First-principles data

Formula	Space group	Case	Method	Result
PdBr$_2$	Pnnm, #58	-	DFT (r2SCAN)	magnetic moment 0.00 μB/atom
TaNaO$_2$	P6$_3$/mmc, #194	temperature: 300, mass of: Ta, mass: 92.9	Boltzmann equation in the hybrid HSE06, with Ta's mass set to 92.9	share of the lattice thermal conductivity that is tunnelling between modes at 300 K by the Boltzmann equation in HSE06, with one element's mass changed 0.36 %; share of the heat-carrying phonons' scattering that is by four-phonon collisions at 300 K by the Boltzmann equation in HSE06, with one element's mass changed 8.0 %; free path beyond which half of the heat is carried at 300 K by the Boltzmann equation in HSE06, with one element's mass changed 47.6 nm; lattice thermal conductivity along a at 300 K by the Boltzmann equation in HSE06, with one element's mass changed 47.62 W/(m K); lattice thermal conductivity along b at 300 K by the Boltzmann equation in HSE06, with one element's mass changed 47.62 W/(m K); lattice thermal conductivity along c at 300 K by the Boltzmann equation in HSE06, with one element's mass changed 8.65 W/(m K)
Si$_3$P$_4$	P2$_1$/m, #11	-	DFT (r2SCAN)	magnetic moment 0.00 μB/atom
Zn$_4$SiO$_6$	I$\bar{4}$, #82	-	hybrid DFT (HSE06)	formation energy -1.84 eV/atom
TiScB$_4$	P6/mmm, #191	spin-orbit: if heavy	phonons alone in r2SCAN, at 300 K	phonon-limited resistivity at 300 K 7.12 μΩ cm; mean free path of electrons at 300 K in r2SCAN, with any correction for spin-orbit coupling 17.2 nm
Hf$_6$Li$_2$CON$_6$	Fm$\bar{3}$m, #225	-	DFT (r2SCAN)	magnetic moment 0.00 μB/atom
AgGeSbSe$_3$	Cc, #9	(110) facet	DFT (r2SCAN)	surface energy 0.33 J/m2
Sn$_2$MgLi$_2$Te$_4$	R$\bar{3}$m, #166	-	r2SCAN, of the electrons alone, at long wavelengths	birefringence 0.324; refractive index 3.467
CeOCl2	P63/mmc	-	HSE06+D3	calculated band gap 2.58 eV
ScBiO$_3$	R3c, #161	-	HSE06 with spin-orbit coupling	band gap with spin-orbit coupling in HSE06 3.93 eV; spin splitting at the valence edge in HSE06 13 meV; spin splitting at the conduction edge in HSE06 236 meV; linear coefficient of the conduction edge's spin splitting in HSE06 1.02 eV Å; share of Rashba's pattern in the conduction edge's spins in HSE06 71 %; share of the conduction edge's spins on one axis in HSE06 92 %
HfTeO$_5$	C2/c, #15	-	hybrid DFT (HSE06)	calculated least direct gap 4.07 eV
SrCs$_3$SiS$_4$I	P2$_1$, #4	-	DFT (r2SCAN)	formation energy -1.58 eV/atom